Simulation summary

| Crystal | Symmetry | Method | Result |
|---|---|---|---|
| monoclinic Si2O(BO3)2 | #5 | r²SCAN | mean atomic volume 12.6 A^3/atom |
| cubic Cs3BiF6 | #225 | GGA-PBE | mean atomic volume 26.9 A^3/atom |
| MnAsO4 | C2/c | r2SCAN+U+rVV10 | total magnetic moment per atom 0.67 μB per atom |
| triclinic Ga4SeS5 | #1 | r2SCAN+rVV10 | theoretical density 3.92 g/cm³; E_compound − E_competing phases 6 meV per atom; cohesive energy 3.81 eV per atom |